Computed values

With RPBE//r2SCAN+rVV10, we obtain for the reaction O-H* + SiH3(NiPr2) → O-SiH3* + HNiPr2 (first ligand exchange) on dried amorphous SiO2, with strained, exposed Si and 1.4 free OH per nm² (1.45 nm² cell) (remark: r2SCAN+rVV10 missed its lab check on barriers; a more strongly bound state lies off this path; may bind too strongly, as part of the slab is held; one patch of a glass that a learned potential made; the gas binds more strongly elsewhere, from where a barrier would be higher) an activation barrier (from the adsorbed state) of 0.42 eV.
Calculations on the etch step (*Si)2(*SiH)Si• + IF5(g) → (*Si)2(*SiH)SiF + IF4(g) (the dangling bond taking F from IF5) on Si(100)-(2×1), with one H on each dimer atom (1.18 nm² cell) with HSE06-D3(BJ)//r2SCAN+rVV10 (remark: this method missed its lab check on barriers; semilocal DFT tends to lower or remove radicals' barriers) yield an activation barrier (from the adsorbed state) of 0.24 eV and a transition-state energy (relative to the separated reactants) of -0.15 eV.